{"compound": "wurtzite gallium mononitride", "system": "pair made of a beryllium atom occupying a gallium lattice site and a vacancy on the gallium sublattice, charge -2, spin 1, about C1 symmetry, nucleus: Ga with 4 N at 1.92 to 1.99 Å, 3.74 Å from the atom with the most spin", "method": "HSE", "remark": "the isotropic part lacks core polarization", "isotropic ⁶⁹Ga hyperfine coupling a [MHz]": -48.7, "axial ⁶⁹Ga hyperfine coupling b (A∥ = a + 2b) [MHz]": 0.41}
{"compound": "HfO2(001) (monoclinic, clean surface)", "system": "ordered monolayer of the phosphonic acid C6H2F5O3P (R-PO(OH)2 → RPO3H* + H*, R = pentafluorophenyl, H* on a surface anion), grafting density 3.79 molecules/nm², 2 per simulation cell", "method": "rev-vdW-DF2", "remark": "this kind of calculation missed its lab check; such tilts were far too large; protons moved, so the layer isn't quite the equation's product; includes a rearrangement of the surface", "mean tilt of the tails from the surface normal [degrees]": 22.5}
{"compound": "silicon (100)-(2×1) with each dimer atom bonded to one chlorine, after 3.4 per nm² of the chlorine is replaced by fluorine", "system": "one impact of a neutral 25 eV Ar atom, incident at 0° to the surface normal, trajectory 1.55 Å from F (height 1.5 Å above the top) and 1.89 Å from a top-level Si, 0 K slab, depth zero at the host's highest atom and increasing inward", "method": "r2SCAN molecular dynamics", "remark": "one trajectory, not a mean", "distance from the projectile to its nearest atom (at 482.5 fs) [Å]": 3.46}
{"compound": "boundary diffusion of Al along the commensurate (coincidence) Rh(111)/3C-SiC(111) interface, Si termination", "system": "surface cell ratio 4:3, misorientation 30°, ε1 = 0.7% and ε2 = 0.7% in SiC", "method": "RPBE", "remark": "the same calculation in r2SCAN missed its lab check; an idealized interface", "energy of the substitutional Al above the most stable state of Al there [eV]": 0.00, "energy of the pair of substitutional Al and a vacancy on Rh sites above the most stable state of Al there [eV]": 1.29}
{"compound": "monoclinic zirconium(IV) oxide", "space_group": "No. 14", "system": "pair made of a carbon atom occupying an oxygen lattice site and a titanium atom occupying a zirconium lattice site, charge -1, spin 1/2, on the O site with 4 Zr at a mean 2.21 Å, about C1 symmetry, nucleus: Ti with 6 O at 1.91 to 2.42 Å and 1 C at 1.99 Å, part of the defect, 1.99 Å from the atom with the most spin", "method": "r2SCAN on HSE06 geometries", "remark": "transition-metal guests' couplings missed their lab check; this charge is never the stable one; the orbital term is left out, and may be large; in a test radical the isotropic part was over 25% off the all-electron value", "axial ⁴⁷Ti hyperfine coupling b (A∥ = a + 2b) [MHz]": -0.61}
{"compound": "splitting of surface-bound SiHCl3 into adsorbed SiHCl2 and one chlorine adatom on the silicon-terminated (112) face of tetragonal WSi2 precovered with 14.5 fluorine atoms per square nanometer", "system": "simulation cell of 1.24 nm² in the surface plane", "method": "r2SCAN+rVV10//rev-vdW-DF2", "remark": "the same calculation in rev-vdW-DF2 missed its lab check on clean surfaces' barriers; the layer has a lower arrangement that the search missed; the surface itself rearranges; counts from the reactant's rearranged layer; the top may be too high, as its layer is in a higher form than the reactant's; may include a further rebuilding of the surface; only an estimate, as no saddle converged", "energy of the transition state relative to the gas-phase reactant [eV]": 2.22}
{"compound": "monoclinic ScAl7N8", "space_group": "No. 8", "system": "palladium atom occupying an aluminum lattice site, ordered alloy, Wyckoff position 2a, coordinated by 4 N at an average distance of 1.91 Å", "method": "r²SCAN", "Bader charge of the Pd atom (defect charge +2) [e]": 1.01, "Bader charge of the Pd atom (defect charge -1) [e]": 0.52, "Bader charge of the Pd atom (defect charge -2) [e]": 0.18, "Bader charge of the Pd atom (defect charge -3) [e]": -0.29}
{"compound": "amorphous InZnO_x (In/Zn = 5/1)", "system": "O atom (bonded to 4 In; 3.41 Å from the defect) at interstitial H (charge -1; as a hydroxyl; nearest metals Zn at 2.5 Å, In at 2.6 Å, In at 2.6 Å, In at 2.7 Å and In at 3.1 Å)", "method": "r²SCAN", "remark": "such values missed their lab check; a learned potential made the glass; it may ionize in a larger cell; metals trap two of the electrons, and in HSE06 such forms are almost never as stable as charge +1; includes a lasting rearrangement of the glass", "quadrupole coupling C_Q of ¹⁷O [MHz]": -1.66, "field-gradient asymmetry η": 0.73}
{"compound": "bilayer of GaSe-type Ga2SSe (Se-Ga-Ga-S from the bottom) on ZrS2 sliding from AbC AccA to AbC BaaB stacking", "system": "site order bottom to top, uppercase = anion, coherently strained layers", "method": "HSE06-D3(BJ) on r2SCAN+rVV10 geometries", "remark": "not checked against measurements", "change in the electrostatic potential step (vacuum above minus below) [mV]": -53.1, "switchable 2D polarization (half the magnitude of the change in the vertical dipole per area) [pC/m]": 0.235}
{"compound": "cubic boron monoarsenide", "system": "molybdenum atom occupying a boron lattice site, uncharged, spin magnetic moment 1 μB", "method": "r2SCAN + T-matrix", "remark": "not checked against measurements; leaves out scattering by the defect's spin or reorientation; rough, as its electronic state depends on the k-points", "lowest resonant phonon-scattering frequency (sharp or broad, from the scattering phase shifts) [THz]": 2.8}
{"compound": "zircon (ZrSiO4)", "system": "pair made of an interstitial hydrogen atom and an interstitial hydrogen atom, charge +1, spin 1/2, about C1 symmetry, nucleus: Si with 4 O at 1.60 to 1.69 Å, 3.87 Å from the atom with the most spin", "method": "DD-PBE0 on HSE06 geometries", "remark": "this charge is never the stable one", "net spin on the atom (in its Voronoi cell) [electrons]": 0.001}
{"compound": "reaction W((CH3)3CN)2(N(CH3)2)2(g) + NH3(g) → W(s) + 5 HCN(g) + 7 CH4(g)", "method": "optB88-vdW//rev-vdW-DF2", "remark": "this method missed its lab check, putting depositions too far uphill", "electronic reaction energy [eV]": 5.80, "reaction free energy with each gas at 1 bar (200 °C) [eV]": -2.21, "reaction free energy with each gas at 1 bar (300 °C) [eV]": -3.68, "reaction free energy with each gas at 1 bar (400 °C) [eV]": -5.13}
{"compound": "gaseous MoO3", "system": "name: molybdenum trioxide", "method": "binary-encounter-Bethe (BEB) theory on Hartree-Fock orbitals with an ωB97M-V threshold", "remark": "not checked against measurements", "electron-impact ionization rate coefficient (Maxwellian electrons, kT = 2 eV) [m³/s]": 8.4e-17, "electron-impact ionization rate coefficient (Maxwellian electrons, kT = 3 eV) [m³/s]": 9e-16, "electron-impact ionization rate coefficient (Maxwellian electrons, kT = 5 eV) [m³/s]": 7.3e-15}
{"compound": "InAs (F-43m) with Sc on 1.56% of the In sites (2.8×10²⁰ cm⁻³)", "system": "periodic array of neutral dopants, at the undoped r2SCAN+rVV10 lattice, no spin-orbit coupling", "method": "TASK on r2SCAN geometries", "remark": "not checked against measurements", "number of free carriers per dopant in the host's bands": 0.00}
{"compound": "hydroxylated α-cristobalite SiO2(101) (single silanols, 4.9 OH/nm²)", "system": "band of the symmetric C-H stretch of CH3 bonded to O (2 modes per cell) at the reacting site after the step O-Hf(OMe)3* + H2S → O-Hf(OMe)2(SH)* + MeOH (earlier: Hf(OMe)4 monomer binds at O-H and loses OMe as MeOH), lateral cell size 1.6 nm²", "method": "r2SCAN+rVV10", "remark": "the product may have lower forms", "mean length of the stretching bonds [Å]": 1.095, "Cartesian force constant between the bond's two atoms (along the bond) [eV/Å²]": 29.3}
{"compound": "CH3CCHC(CH3)O* → CH3CCHCCH3* + O* on the Al-terminated NiAl(100) surface", "method": "rev-vdW-DF2", "remark": "a lower path, on which other bonds change too, may exist", "C-O distance in the transition state (breaking bond) [Å]": 2.01, "magnitude of the transition state's imaginary frequency (rigid slab) [cm-1]": 277, "net Bader charge on the adsorbate in the transition state [e]": -2.55, "zero-point correction to the forward barrier [eV]": -0.06}